| compound | symmetry | system | functional | remark | result |
|---|---|---|---|---|---|
| hydroxylated monoclinic ZrO2(-111), with 4.5 bridging OH per nm² | - | C atom (bonded to 3 H and C) of intact adsorbed butanal, coverage 0.75 per nm² | PBEsol ΔSCF on r²SCAN+rVV10 geometries | not checked against measurements; a bond of the surface opens | core-level C 1s binding-energy shift (relative to C bonded to 3 H and C in gaseous butanal) -0.87 eV |
| unfunctionalized (10-10) face of ZnO in the wurtzite structure | - | C atom (in C4H10AlO; bonded to H, O and 2 C) of the adsorbed product of the step AlMe2(OiPr) → AlMe(OiPr)* + Me*, coverage 0.75 × 10¹⁴ cm⁻² | PBEsol ΔSCF on r²SCAN+rVV10 geometries | not checked against measurements; the product may have lower forms | core-level C 1s binding-energy shift (relative to C bonded to H, O and 2 C in gaseous AlMe2(OiPr)) -0.32 eV |
| SiO2 on the polar faces of 4H-SiC | - | C atom (bonded to 2 H at 1.08 to 1.09 Å and 2 Si at 1.95 to 1.98 Å; bonded to the added H; 0.7 Å into the amorphous SiO2 from the interface at the Si face (0001) of 4H-SiC) at interstitial H (charge 0; spin moment 1 μB; 1.2 Å into the amorphous SiO2 from the interface at the Si face (0001) of 4H-SiC) in a stack | r²SCAN ΔSCF on HSE06 geometries | atoms' shifts narrowly missed their lab check; one small model of the interface; the mean of any spin-split line; includes this model's interface dipole | core-level C 1s binding-energy shift (relative to the mean line inside the 4H-SiC without the defect) 0.30 eV |
| low-cristobalite SiO2 (101) facet terminated by single silanols at 4.9/nm² | - | C atom (in C4H13N2Zr; bonded to 3 H and N; C-N 1.44 Å) of the adsorbed product of the step O-Zr(NMe2)3* → O-ZrH(NMe2)2* + MeN=CH2 (earlier: Zr(NMe2)4 binds at O-H and loses NMe2 as HNMe2), coverage 0.61 × 10¹⁴ cm⁻² | HSE06 ΔSCF on r²SCAN+rVV10 geometries | not checked against measurements; the product may have lower forms | core-level C 1s binding-energy shift (relative to C bonded to 3 H and N in gaseous Zr(NMe2)4, a mean over 8 such atoms) 0.54 eV |
| clean α-Al2O3(0001) surface | - | C atom (bonded to 3 H and C; one of 2 alike) of intact adsorbed HNEt2, coverage 0.73 × 10¹⁴ cm⁻² | PBEsol ΔSCF on r²SCAN+rVV10 geometries | not checked against measurements | core-level C 1s binding-energy shift (relative to C bonded to 3 H and C in gaseous HNEt2) -0.37 eV |
| uncovered (110) face of tantalum | - | C atom (in C5H12AlO; bonded to 3 H and C, and to Ta of the surface) of reacted AlMe2(OiPr) (split into C5H12AlO (on Ta) and H (on Ta)), coverage 0.81 × 10¹⁴ cm⁻² | RPBE ΔSCF on r²SCAN+rVV10 geometries | not checked against measurements; other products may be lower | core-level C 1s binding-energy shift (relative to C bonded to 3 H and C in gaseous AlMe2(OiPr), after adding the adsorbate-free surface's work function) -0.89 eV |
| bare Si0.5Ge0.5(100), with buckled dimers (p(2×2)) | - | C atom (in C8H13Pt; bonded to 3 H and Pt; C-Pt 2.01 Å) of reacted Pt(MeCp)Me3 (split into C8H13Pt (on Ge and Si) and CH3 (on Si)), coverage 0.82 per nm² | HSE06 ΔSCF on r²SCAN+rVV10 geometries | not checked against measurements; one random arrangement of the alloy; other products may be lower; less sure, as electrons probably drifted into a level that the hole pulls down | core-level C 1s binding-energy shift (relative to C bonded to 3 H and Pt in gaseous Pt(MeCp)Me3) 0.21 eV |
| bare monoclinic HfO2(001) | - | C atom (bonded to 3 F and C; C-F 1.33 to 1.36 Å, C-C 1.51 Å) of intact adsorbed hexafluoroacetylacetone (enol), coverage 0.95 per nm² | r²SCAN ΔSCF on r²SCAN+rVV10 geometries | not checked against measurements; the surface is metastable, as it has a lower form; at best metastable, as a reacted form is lower; a bond of the surface opens | core-level C 1s binding-energy shift (relative to C bonded to 3 F and C in gaseous Hhfac, 1.32, 1.34, 1.35 and 1.54 Å from its heavy neighbours) -0.78 eV; initial-state part of the C 1s shift (relative to C bonded to 3 F and C in gaseous Hhfac, 1.32, 1.34, 1.35 and 1.54 Å from its heavy neighbours) 0.23 eV; final-state (screening) part of the C 1s shift (relative to C bonded to 3 F and C in gaseous Hhfac, 1.32, 1.34, 1.35 and 1.54 Å from its heavy neighbours) -1.01 eV |
| uncovered (110) face of tungsten | - | C atom (in C12H30MoN4; bonded to 3 H and C; one of 6 alike) of reacted Mo(NtBu)2(NMe2)2 (split into C10H24MoN3 (on W) and C2H6N (on W)), coverage 0.67 × 10¹⁴ cm⁻² | r²SCAN ΔSCF on r²SCAN+rVV10 geometries | not checked against measurements; other products may be lower | core-level C 1s binding-energy shift (relative to C bonded to 3 H and C in gaseous Mo(NtBu)2(NMe2)2, after adding the adsorbate-free surface's work function) -0.64 eV; initial-state part of the C 1s shift (relative to C bonded to 3 H and C in gaseous Mo(NtBu)2(NMe2)2, after adding the adsorbate-free surface's work function) 1.56 eV; final-state (screening) part of the C 1s shift (relative to C bonded to 3 H and C in gaseous Mo(NtBu)2(NMe2)2, after adding the adsorbate-free surface's work function) -2.20 eV |
| OH-terminated amorphous Ta2O5 (4.7 OH nm⁻²) | - | C atom (in C8H19N2Ta; bonded to 2 H, N and C; C-N 1.47 Å, C-C 1.52 Å) of the adsorbed product of the step O-H* + O-Ta(NtBu)(NEt2)2* → (O)2Ta(NtBu)(NEt2)* + HNEt2 (earlier: Ta(NtBu)(NEt2)3 binds at O-H and loses NEt2 as HNEt2), coverage 0.79 × 10¹⁴ cm⁻² | PBEsol ΔSCF on r²SCAN+rVV10 geometries | not checked against measurements; one small patch, and a learned potential made the glass; the surface is metastable, as it has a lower form; the product may have lower forms | core-level C 1s binding-energy shift (relative to C bonded to 2 H, N and C in gaseous Ta(NtBu)(NEt2)3, a mean over 6 such atoms) -0.81 eV |
| clean Ge(100)-p(2×2) with buckled dimers | - | C atom (bonded to 3 H and N; one of 6 alike) of intact adsorbed HfCp(NMe2)3, coverage 0.78 × 10¹⁴ cm⁻² | r²SCAN ΔSCF on r²SCAN+rVV10 geometries | not checked against measurements; partly dissociated, with a bond stretched by over 18% | core-level C 1s binding-energy shift (relative to C bonded to 3 H and N in gaseous HfCp(NMe2)3) -0.23 eV; initial-state part of the C 1s shift (relative to C bonded to 3 H and N in gaseous HfCp(NMe2)3) 1.58 eV; final-state (screening) part of the C 1s shift (relative to C bonded to 3 H and N in gaseous HfCp(NMe2)3) -1.81 eV |
| Si3N4(0001) (β phase, NH2: 6.0 nm⁻², NH: 6.0 nm⁻²) | - | C atom (in a molecule with no bond to the surface; bonded to 3 H and N; one of 4 alike) of intact adsorbed Mo(NtBu)2(NMe2)2, coverage 0.67 × 10¹⁴ cm⁻² | PBEsol ΔSCF on r²SCAN+rVV10 geometries | not checked against measurements | core-level C 1s binding-energy shift (relative to C bonded to 3 H and N in gaseous Mo(NtBu)2(NMe2)2) -0.93 eV |
| bare AlN(10-10) | - | C atom (in C4H10Al; bonded to 2 H, C and Al, and to Al of the surface) of reacted AlEt3 (split into C4H10Al (on Al and N) and C2H5 (on Al)), coverage 1.08 per nm² | HSE06 ΔSCF on r²SCAN+rVV10 geometries | not checked against measurements; other products may be lower | core-level C 1s binding-energy shift (relative to C bonded to 2 H, C and Al in gaseous AlEt3) -0.21 eV |
| uncovered (0001) face of ruthenium | - | C atom (bonded to H, 2 C and Ru, and to Ru of the surface; one of 2 alike) of intact adsorbed Ru(EtCp)2, coverage 0.99 × 10¹⁴ cm⁻² | PBEsol ΔSCF on r²SCAN+rVV10 geometries | not checked against measurements; at best metastable, as a reacted form is lower | core-level C 1s binding-energy shift (relative to C bonded to H, 2 C and Ru in gaseous Ru(EtCp)2, a mean over 2 such atoms, after adding the adsorbate-free surface's work function) 0.18 eV |
| gaseous N,N'-dimethylacetamidine (HMe-amd) | - | C atom (bonded to 3 H and N; the higher in binding energy of 2 such), gas phase, single molecule | all-electron r²SCAN ΔSCF on r²SCAN+rVV10 geometries | - | core-level C 1s binding-energy shift (relative to C bonded to 4 H in gaseous CH4) 0.58 eV |
| bare MgO(100) surface | - | C atom (in C4F5; bonded to 2 C and F; C-C 1.37 to 1.40 Å, C-F 1.42 Å) of reacted hexafluorobutadiene (split into C4F5 (on Mg and O) and F (on Mg)), coverage 0.71 × 10¹⁴ cm⁻² | HSE06 ΔSCF on r²SCAN+rVV10 geometries | not checked against measurements; other products may be lower | core-level C 1s binding-energy shift (relative to C bonded to 2 C and F in gaseous C4F6) -3.34 eV |
| uncovered (0001) face of cobalt | - | C atom (in C6H15NSi; bonded to 3 H and C; one of 4 alike) of reacted SiH3(NiPr2) (split into C6H15NSi (on Co) and 2 × H (on Co)), coverage 1.19 × 10¹⁴ cm⁻² | r²SCAN ΔSCF on r²SCAN+rVV10 geometries | not checked against measurements; other products may be lower; the hole is probably overscreened in this small cell; a charge-transfer final state, so the main line may lie higher | core-level C 1s binding-energy shift (relative to C bonded to 3 H and C in gaseous SiH3(NiPr2), after adding the adsorbate-free surface's work function) 0.03 eV |
| 4H-silicon carbide | - | (V_C–Sc_Si) defect complex, 4H polytype, charge +1, on the C site with 4 Si at 1.88 to 1.90 Å and the Si site with 4 C at 1.88 to 1.89 Å, atom: C with 3 Si at 1.84 to 1.85 Å and 1 Sc at 2.17 Å, 2.2 Å from the defect | r²SCAN ΔSCF | such values missed their lab check | core-level C 1s binding-energy shift (relative to the same site in the perfect crystal) -0.57 eV; core-level C 1s binding-energy shift (relative to the mean over C's sites in the perfect crystal) -0.55 eV; initial-state part of the C 1s shift (relative to the same site in the perfect crystal) -0.48 eV; final-state (screening) part of the C 1s shift (relative to the same site in the perfect crystal) -0.09 eV |
| bare β-Ga2O3 (010) surface | - | C atom (in C4H12N2Si; bonded to 3 H and N; C-N 1.49 Å; one of 3 alike) of reacted SiH(NMe2)3 (split into C4H12N2Si (on Ga and O), H (on Ga) and C2H6N (on Ga)), coverage 0.73 × 10¹⁴ cm⁻² | r²SCAN ΔSCF on r²SCAN+rVV10 geometries | not checked against measurements; the surface is metastable, as it has a lower form; other products may be lower | core-level C 1s binding-energy shift (relative to C bonded to 3 H and N in gaseous SiH(NMe2)3) 0.29 eV; initial-state part of the C 1s shift (relative to C bonded to 3 H and N in gaseous SiH(NMe2)3) 1.40 eV; final-state (screening) part of the C 1s shift (relative to C bonded to 3 H and N in gaseous SiH(NMe2)3) -1.11 eV |
| bare GaN(10-10) | - | C atom (in CH3; bonded to 3 H, and to Ga of the surface) of reacted SiHMe3 (split into C2H7Si (on N) and CH3 (on Ga)), coverage 1.01 per nm² | PBEsol ΔSCF on r²SCAN+rVV10 geometries | not checked against measurements; other products may be lower | core-level C 1s binding-energy shift (relative to C bonded to 3 H and Si in gaseous SiHMe3) -1.35 eV |
| bare TiN(100) surface | - | C atom (bonded to H, 2 C and Hf; one of 10 alike) of intact adsorbed HfCp2Cl2, coverage 0.86 × 10¹⁴ cm⁻² | RPBE ΔSCF on r²SCAN+rVV10 geometries | not checked against measurements; the hole is probably overscreened in this small cell; a charge-transfer final state, so the main line may lie higher | core-level C 1s binding-energy shift (relative to C bonded to H, 2 C and Hf in gaseous HfCp2Cl2, after adding the adsorbate-free surface's work function) -2.48 eV |
| uncovered (111) face of platinum | - | C atom (in C2H6N; bonded to 3 H and N; one of 2 alike) of the adsorbed product of the step SiMe3* → SiMe2* + Me* (earlier: SiMe3(NMe2) dissociates at its bond to NMe2), coverage 0.94 × 10¹⁴ cm⁻² | RPBE ΔSCF on r²SCAN+rVV10 geometries | not checked against measurements; the program warned about the relaxation's electronic state; the product may have lower forms | core-level C 1s binding-energy shift (relative to C bonded to 3 H and N in gaseous SiMe3(NMe2), after adding the adsorbate-free surface's work function) -0.70 eV |
| Si(100)-(2×1), with one OH and one H on each dimer, and every OH on the same side of the row | - | C atom (in a molecule with no bond to the surface; bonded to 3 H and C; one of 3 alike) of intact adsorbed NEt3, coverage 0.85 per nm² | PBEsol ΔSCF on r²SCAN+rVV10 geometries | not checked against measurements; the surface is metastable, as it has a lower form | core-level C 1s binding-energy shift (relative to C bonded to 3 H and C in gaseous NEt3) -0.70 eV |
| BN | F-43m | C on N's site next to S on N's site, charge 0, atom: C with 4 B at 1.54 to 1.56 Å, part of the defect | PBEsol ΔSCF on r²SCAN geometries | such values missed their lab check | core-level C 1s binding-energy shift (relative to C on N's site at charge -1) 0.91 eV |